First-principles data

According to r2SCAN meta-GGA, orthorhombic Zn3CrN4 [Pmn21] (remark: signs depend on the cell's orientation) has an electrons' part of the Pockels coefficient (r23) of -1.74 pm/V, an electrons' part of the Pockels coefficient (r42) of -1.60 pm/V, an electrons' part of the Pockels coefficient (r13) of -0.92 pm/V, an electrons' part of the Pockels coefficient (r51) of -0.88 pm/V and an electrons' part of the Pockels coefficient (r33) of 2.17 pm/V.